With ωB97X-D3(BJ), we obtain for gaseous Ir(CH3CH(CH3)O)(cod) (cod: 1,5-cyclooctadiene) a net dipole moment of 2.32 D.

Calculations on splitting of chemisorbed CH3C(CH2)CH3 into adsorbed CH3C(CH2)CH2 and a hydrogen adatom on Al-terminated Ni2Al3(10-11) with optB88-vdW//rev-vdW-DF2 (remark: the same calculation in rev-vdW-DF2 missed its lab check) yield an E_TS − E_IS, with the adsorbed reactant as initial state of 1.18 eV and a transition-state level on the energy profile, with the gas-phase reactant as zero of -0.37 eV.

With PBEsol on r2SCAN geometries, we obtain for dissolved Be in TiC (space group Fm-3m) (rich limits set by the pure elements or spontaneous vacancies, ignoring other compounds) (remark: not checked against measurements) an equilibrium interstitial diffusion activation energy Q in the Ti-rich limit, measured from its lowest-energy site of 2.40 eV and an equilibrium interstitial diffusion activation energy Q in the C-rich limit, measured from its lowest-energy site of 2.09 eV.

With r2SCAN molecular dynamics, we obtain for one impact of a neutral 35 eV Ar atom on Mo(110) with 0.5 ML O in threefold hollows, (2×1) (perpendicular impact 0.1 Å from the topmost atom (O), trajectory 0.10 Å from O at +1.1 Å relative to the top and 1.65 Å from Mo at the top, substrate T = 0 K) (remark: not checked against measurements; one trajectory, not a mean) an outgoing kinetic energy of the scattered argon projectile of 2.53 eV, an E_f/E_i of the scattered Ar of 7.2 %, a θ_f (scattered Ar, from normal) of 4 degrees and a total scattering angle of reflected Ar with respect to the incident beam direction of 176 degrees.

With r2SCAN ΔSCF on r2SCAN+rVV10 geometries, we obtain for an N atom (bonded to 2 C and Si, and to Pt of the surface) of intact adsorbed SiMe3(NMe2) on bare Pt(111) (coverage 0.94 per nm²) (remark: its lab check passed, but had no case like this) an E_B(N 1s) (E_F = 0, calibrated to one experimental line) of 398.86 eV.

With LAK on r2SCAN geometries, we obtain for an O atom (bonded to 1 In, 1 Ga and 2 Zn; 3.42 Å from the defect) at interstitial H (charge +1; as a hydroxyl; nearest metals Zn at 2.3 Å, Zn at 2.5 Å, Ga at 2.7 Å, Ga at 3.0 Å and In at 3.0 Å) in InGaZnO4 quenched into the amorphous state at 270 K ps⁻¹ (remark: such values missed their lab check; a learned potential made the glass) a ¹⁷O NMR quadrupolar coupling parameter C_Q of 3.35 MHz.

Calculations on N on O's site next to interstitial Li in α-quartz SiO2 (space group P3221) (charge +1, spin 1/2, about C1 symmetry, nucleus: Si with 3 O at 1.59 to 1.64 Å, 1 N at 1.72 Å and 1 Li at 2.58 Å, 1.72 Å from the atom with the most spin) with PBEsol on HSE06 geometries (remark: the isotropic part lacks core polarization) yield a ²⁹Si a_iso of 31.4 MHz and an anisotropic HF interaction constant b for ²⁹Si (defined by A∥ = a + 2b) of -0.57 MHz.

Calculations on Sn replacing Hf paired with W replacing Hf in baddeleyite-type hafnium oxide (charge -2, spin 1, about C1 symmetry, nucleus: W with 7 O at 1.97 to 2.21 Å, part of the defect and with the most spin) with DD-PBE0 on HSE06 geometries (remark: transition-metal guests' couplings missed their lab check; much of the isotropic part may be the PAW potential's error; the PAW potential made test molecules' isotropic parts too large; the orbital term is left out, and may be large; the isotropic part lacks core polarization) yield a ¹⁸³W Fermi contact coupling a_iso of -196 MHz.